Computed values

## ordered In0.75Ga0.25N (Pm, #6), [010] axis strained uniaxially by +2%
r2SCAN meta-GGA results
lattice constant a: 5.566 Å
lattice constant b: 3.516 Å
lattice constant c: 5.959 Å
density: 6.696 g/cm³
mean distance to the nearest neighbour: 2.057 Å
shortest distance from Ga to its first shell of neighbours: 1.946 Å

## Sm2Co5B2C2 (Pbam)
DFT (PBE) results
lattice constant a: 8.557 Å
lattice constant b: 9.418 Å
lattice constant c: 3.043 Å

## SrBi (Cmcm, #63), at 3 GPa
DFT (PBEsol) results
lattice constant a: 4.700 Å
lattice constant b: 12.17 Å
lattice constant c: 4.618 Å
density: 7.456 g/cm³
mean distance to the nearest neighbour: 3.310 Å
shortest distance from Sr to its first shell of neighbours: 3.310 Å

## Cd3In (I4/mmm, #139), at 8 GPa
DFT (PBE) results
lattice constant a: 4.363 Å
lattice constant c: 8.694 Å
density: 9.071 g/cm³
mean distance to the nearest neighbour: 3.079 Å
mean distance from the In site to its 12 nearest neighbours: 3.081 Å

## Mg3Cd5 (P3m1)
DFT (PBEsol) results
lattice constant a: 3.145 Å
lattice constant c: 19.66 Å
density: 6.260 g/cm³
mean distance to the nearest neighbour: 3.033 Å
shortest distance from Cd to its first shell of neighbours: 3.026 Å
longest distance from Cd to its first shell of neighbours: 3.145 Å

## BaSnHf2O6 (P4/mmm, #123), at 10 GPa
r2SCAN meta-GGA results
lattice constant a: 4.068 Å
lattice constant c: 8.131 Å
density: 8.749 g/cm³
mean distance to the nearest neighbour: 2.196 Å
mean distance from the Sn site to its 12 nearest neighbours: 2.866 Å

## WCr3O12 (Pm, #6), (001) plane strained biaxially by +3.6%
rev-vdW-DF2 results
lattice constant a: 4.189 Å
lattice constant b: 3.649 Å
lattice constant c: 12.87 Å
density: 4.489 g/cm³
mean distance to the nearest neighbour: 1.697 Å
shortest distance from Cr to its first shell of neighbours: 1.576 Å

## TiW2NbSi4 (Pmm2, #25), [100] axis strained uniaxially by +1.6%
DFT (PBE) results
lattice constant a: 3.064 Å
lattice constant b: 7.728 Å
lattice constant c: 5.186 Å
density: 8.394 g/cm³
mean distance to the nearest neighbour: 2.580 Å
shortest distance from Si to its first shell of neighbours: 2.552 Å

## Re3Mn3Pt2 (P-6m2, #187)
DFT (PBEsol) results
lattice constant a: 5.393 Å
lattice constant c: 4.203 Å
density: 17.47 g/cm³
mean distance to the nearest neighbour: 2.547 Å

## Mn5FeSn2 (Amm2, #38), (010) plane strained biaxially by +1.2%
DFT (PBE) results
lattice constant a: 4.353 Å
lattice constant b: 5.406 Å
lattice constant c: 9.529 Å
density: 8.413 g/cm³
mean distance to the nearest neighbour: 2.516 Å
shortest distance from Fe to its first shell of neighbours: 2.442 Å

## Mg3Pd3As4 (P-43m, #215), [111] axis strained uniaxially by +0.8%
DFT (PBEsol) results
lattice constant a: 5.934 Å
density: 5.499 g/cm³
mean transverse strain: -0.302 %

## BaSr2Nb3O9 (P4/mmm), +1.6% biaxial strain in the (110) plane
r2SCAN meta-GGA results
lattice constant a: 4.058 Å
lattice constant c: 12.41 Å
density: 5.976 g/cm³
mean distance to the nearest neighbour: 2.196 Å
shortest distance from Ba to its first shell of neighbours: 2.828 Å
longest distance from Ba to its first shell of neighbours: 2.946 Å